PBE gives MoNbSe4 (Cmmm, orthorhombic) a N(E) within ~0.2 eV of EF of 0.771 states/eV per atom. r2SCAN gives CsCrSn3O8 (Cm, monoclinic) a magnetic moment per atom of 0.23 μ_B/atom.